Calculated properties

rVV10 predicts that B$_{2}$Al$_{4}$N$_{3}$Sb$_{3}$ in P3m1 has a volume of 16.8 Å³ per atom.
PET-OMAD-S (machine-learned potential) predicts that ZrTaSiGe in Pmmm has a volume of 17.0 Å³ per atom.
DFT-PBEsol predicts that Sr$_{2}$HfTiO$_{6}$ in P4/mmm (under biaxial strain of -2% in the (001) plane) has a volume of 12.4 Å³ per atom.
DFT-PBEsol gives Ge$_{2}$Sb$_{2}$Te$_{5}$ in Cm (under biaxial strain of +2.4% in the (100) plane) a volume of 30.8 Å³ per atom.